Calculated properties

Within HSE06 at r2SCAN's lattice, $\mathrm{H_{i}}$-$\mathrm{Pd_{Si}}$ in silicon-I (charge +1, Cs symmetry) is found to have a H-Si bond distance at the defect in the 64-site cell with one k-point of 1.608 Å.

the aqueous cleavage of the Si-Si bond of SiH(OH)-SiH2 in the ring SiH(OH)(SiH2)4 (a cluster model of amorphous silicon) by HF2⁻ (3 further explicit waters, etchant at 1 mol/L, associative path) was studied in r2SCAN-D4/SMD//B3LYP-D4 (remark: this method missed its lab check), where its G(reactant complex) − G(separated reactants) at 25 °C equals 14.9 kJ/mol, its relative Gibbs energy of TS1 (Si-F formation, 25 °C, separated reactants taken as zero) equals 43.7 kJ/mol, its G$_{rel}$ of the 1st intermediate (adduct, T = 25 °C, referenced to separated reactants) equals 30.5 kJ/mol, its Gibbs free energy of TS2 (Si–Si bond cleavage) relative to the separated reactants at 25 °C equals 49.0 kJ/mol, its Gibbs free energy of the second intermediate (bond cleaved, new group on the central atom) relative to the separated reactants at 25 °C equals 29.1 kJ/mol and its ΔG(TS3, 2 H transfers) vs. separated reactants at 25 °C equals 30.4 kJ/mol.

the surface reaction CH$_{2}$CHCCHCHCHC(ads) + O(ads) → CHCHCCHCHCHC(ads) + OH(ads) on Rh(111) was studied in harmonic transition-state theory on rev-vdW-DF2 (remark: this method missed its lab check on barriers), where its 200 °C forward rate constant per site at unit coverages, log10(k/s⁻¹) equals 0.4, its 300 °C forward rate constant per site at unit coverages, log10(k/s⁻¹) equals 2.6, its 400 °C forward rate constant per site at unit coverages, log10(k/s⁻¹) equals 4.2 and its common logarithm of the rate constant of the back reaction in s⁻¹ per site, at 300 °C and unit coverages equals 3.5.

the gas-phase dissociation C6F12O → (CF3)2CFCO + C2F5 (parent molecule: perfluoro(2-methyl-3-pentanone)) was studied in ωB97M-V//ωB97X-D3(BJ) (remark: not checked against measurements), where its bond cleavage energy at 0 K equals 3.33 eV.

An O atom (bonded to 1 Si at 1.60 Å and 1 Hf at 1.96 Å with an angle of 146°; 0.7 Å into the amorphous HfO2 from the SiO2/HfO2 interface nearest the channel's lower face) in a stack of HfO2/SiO2 on Si(001) (model 2) was studied in r2SCAN ΔSCF on HSE06 geometries (remark: atoms' shifts narrowly missed their lab check; one small model of the interface; includes this model's interface dipole), where its O 1s CLS (ref. mean BE inside a-SiO$_{2}$ on the upper channel surface) equals -1.90 eV.

Within r2SCAN+rVV10, the band of the Si-O stretch of O bonded to Hf and Si (mixed with the motion of the slab's own bonds; one mode per cell) at the reacting site before the step O-H* + O-HfCl3* → (O)2HfCl2* + HCl (earlier: HfCl4 binds at O-H and loses Cl as HCl) on amorphous SiO$_{2}$ slab bearing 4.1 OH per square nanometer of surface (1.5 nm² cell) (remark: such values missed their lab check in r2SCAN+rVV10; one small patch, and a learned potential made the glass) is found to have a band position (harmonic approximation) of 1080 1/cm and a harmonic frequency ω of the deuterated analog (D for H) of 1082 1/cm.

the second transition state for Si–Ge bond breaking in SiGe etching by liquid water (cluster model Si(GeH$_{3}$)$_{2}$(OH)-GeH$_{3}$) (3 further explicit waters, in pure water, associative path; at this point: H transfer) was studied in B3LYP-D4/C-PCM, where its Si-Ge bond distance (bond to the leaving group) equals 2.639 Å and its magnitude of the unstable-mode frequency equals 367 1/cm.

Within LDA on r2SCAN geometries, the coherent twin boundary with (111) as the twin plane in beryllium telluride (BeTe) (No. 216) (a rotation twin) (remark: not checked against measurements) is found to have a fault energy per unit area of 5.0 mJ/m².

Within RPBE on r2SCAN+rVV10 geometries, an isolated Ir atom on suspended defect-free single-layer h-BN, strained 6% biaxially in tension (remark: the same calculation in r2SCAN+rVV10 missed its lab check) is found to have a binding energy at the most stable site, relative to the free atom (positive = bound) of 0.96 eV and an E$_{TS}$ − E$_{free}$ atom for penetration through the sheet of 1.76 eV.

Within DLPNO-CCSD(T)/CBS//B3LYP-D4 plus ωB97M-V/SMD solvation, Si–Si bond rupture in aqueous medium with F⁻ as the etching species (silicon represented by the cluster SiH(SiH$_{3}$)(OH)–SiH$_{3}$) (3 further explicit waters, etchant at 1 mol/L, associative path) (remark: this method missed its lab check; no saddle was found, so a constrained structure stands in for it) is found to have a Gibbs free energy of TS2 (Si–Si bond cleavage) relative to the separated reactants at 25 °C of 63.8 kJ/mol.

Within r2SCAN on HSE06 geometries, O on N's site next to interstitial F in wurtzite GaN (P63mc) (charge +1, spin 1/2, about C1 symmetry, nucleus: Ga with 4 N at 1.89 to 1.95 Å, 1.89 Å from the atom with the most spin) (remark: this charge is never the stable one; the isotropic part lacks core polarization; in a test radical the isotropic part was over 25% off the all-electron value) is found to have a ⁶⁹Ga isotropic hyperfine coupling of -108 MHz and an axial hyperfine coupling constant b of ⁶⁹Ga (with A∥ = a + 2b) of 1.54 MHz.

Within DFT (LDA), ML SnTe (structure type: SnS) (at -4% biaxial strain, relaxed from a polar start) (remark: not checked against measurements; it has no polar well) is found to have a valence band edge E$_{v}$ relative to the vacuum above the top surface of -3.546 eV and a conduction-band minimum (CBM) measured from the upper-surface vacuum level of -3.287 eV.

NC(O)O on Cu(111) was studied in RPBE//rev-vdW-DF2 (remark: the same calculation in rev-vdW-DF2 missed its lab check), where its formation energy ΔE$_{f}$ with respect to gaseous NH$_{3}$, CH$_{4}$, H$_{2}$O and H$_{2}$ equals 4.75 eV.

An Al atom (bonded to 3 Cl, and to O of the surface) of intact adsorbed AlCl3 on amorphous InGaZnO$_{4}$ bearing 6.9 OH groups per square nanometer (coverage 0.86 per nm²) was studied in r2SCAN ΔSCF on r2SCAN+rVV10 geometries (remark: not checked against measurements; one small patch, and a learned potential made the glass; the surface is metastable, as it has a lower form; a bond of the surface opens), where its Al 2p3/2 CLS relative to Al coordinated to 3 Cl in an isolated AlCl$_{3}$ molecule equals -3.15 eV, its Al 2p3/2 initial-state shift vs. Al bound to 3 Cl in AlCl$_{3}$(g) equals -1.98 eV and its final-state contribution to the Al 2p3/2 core-level shift relative to Al bonded to 3 Cl in gas-phase AlCl$_{3}$ equals -1.17 eV.

MoO$_{2}$Cl$_{2}$_ads + AlH$_{3}$_ads → AlH$_{3}$Cl_ads + MoO$_{2}$Cl_ads over Mo(110) was studied in rev-vdW-DF2 (remark: this method puts whole depositions too far uphill; a bond is so stretched that an adsorbate may be little more than its pieces), where its reaction energy E$_{rxn}$, non-interacting separate adsorbates equals 0.12 eV.

Within harmonic transition-state theory on r2SCAN+rVV10//rev-vdW-DF2, the reaction Ir(EtCp)(cod)* → Ir(cod)* + (EtCp)* on Ir(111) precovered with 5.0 O per nm² (1.61 nm² cell, cod: 1,5-cyclooctadiene) (remark: the same calculation in rev-vdW-DF2 missed its lab check on clean surfaces' barriers; any barrier to entering the layer is left out; the saddle is mainly another motion than the bond's breaking; may be too fast, as any rise to the separated fragments isn't counted) is found to have a log10 of the reactive sticking coefficient at 300 °C, neglecting site blocking by the layer of 0.0.

Within LAK on r2SCAN geometries, a Ga atom (neighbours O at 1.82, 1.82 and 1.88 Å; H at 1.64 Å; nearest metal Zn at 2.80 Å; 1.64 Å from the defect) at an O vacancy holding two H (charge 0; as two H on metals; the missing O was bonded to 2 Ga and 1 Zn; nearest metals Ga at 1.8 Å, Zn at 2.0 Å, Zn at 2.5 Å, Zn at 2.6 Å and Zn at 3.5 Å) in amorphous Ga-Zn mixed oxide with a molar Ga-to-Zn ratio of 1:2 (remark: such values missed their lab check; a learned potential made the glass; includes a lasting rearrangement of the glass; the sign means little, as η is near 1) is found to have a ⁷¹Ga NMR quadrupolar coupling parameter C_Q of 11.9 MHz and a quadrupolar asymmetry parameter η$_{Q}$ of 0.97.

gaseous TaH5⁻ (doublet, anion of: tantalum pentahydride) was studied in ωB97X-D3(BJ), where its distance from the Ta centre to the nearest ligand H atom equals 1.798 Å, its longest centre–ligand distance r$_{max}$(Ta–H) equals 1.842 Å, its smallest ∠(H–Ta–H) equals 71 deg and its maximum H-Ta-H angle equals 141 deg.

Within one-shot HSE06 on r2SCAN+rVV10 orbitals and geometries, an isolated slab with 2 metal-atom layers built from bulk P21/c Hf$_{0.5}$Zr$_{0.5}$O$_{2}$ in the (111) orientation (Hf and Zr in alternate planes, with 4 H2O taken up on each face per 49 Å² cell) (remark: not checked against measurements; sensitive to the arrangement of H; the k-mesh can miss a band edge) is found to have an ionisation energy on the higher-vacuum-level side of 7.32 eV, an ionization energy of the surface with the lower vacuum level of 7.16 eV, an electron affinity (E$_{vac}$ − E$_{C}$), higher-E$_{vac}$ face of 1.38 eV, an electron affinity of the surface with the lower vacuum level of 1.22 eV and a theoretical bandgap (counting any surface states) of 5.94 eV.

H–I bond scission of HI* to H* + I* over Ru(0001) was studied in optB88-vdW//rev-vdW-DF2 (remark: not checked against measurements), where its reaction energy E$_{rxn}$, non-interacting separate adsorbates equals -2.32 eV.

Within PBEsol on r2SCAN geometries, the oxygen recoil atom in hafnia (HfO$_{2}$) (monoclinic baddeleyite structure, axes a < b < c, β = 99°, bonded to 4 Hf, 192-atom cell at 0 K, kicked about 3° off the line of one of its bonds, towards that neighbour, 3° from pointing at a bonded neighbour, 53° from the c axis, on a line that passes 0.1 Å from the Hf atom 2.1 Å ahead, one trajectory after a recoil of 35.7 eV) (remark: not checked against measurements) is found to have a total formation energy of the relaxed residual defects of 4.74 eV.

Within ωB97X-D3(BJ), gaseous B(NMe3) (name: (trimethylamine)boron) is found to have a B–N separation of 1.686 Å.

the reaction CH3CH* → CH3* + CH* on Pt(111) was studied in harmonic transition-state theory on RPBE//rev-vdW-DF2, where its 200 °C forward rate constant, log10(k/s⁻¹) equals -0.1, its 300 °C forward rate constant, log10(k/s⁻¹) equals 2.2, its 400 °C forward rate constant, log10(k/s⁻¹) equals 3.8 and its common logarithm of the rate constant of the back reaction in s⁻¹ per site, at 300 °C and unit coverages equals -1.9.

Within ωB97M-V/SMD//B3LYP-D4, the first transition state in the aqueous cleavage of the Si-O bond of Si(OH)3-OB(OH)2 (a cluster model of borosilicate glass) by OH⁻ (3 further explicit waters, etchant at 1 mol/L, associative path; at this point: Si-O forms and H transfer) is found to have a Wiberg bond index (WBI) for the Si-O bond to the departing group of 0.64, a net atomic charge of the silicon centre from intrinsic atomic orbitals of 1.88 e, an intrinsic atomic orbital (IAO) charge of the departing oxygen of -0.88 e and a Wiberg index for the partially formed Si-O bond of 0.36.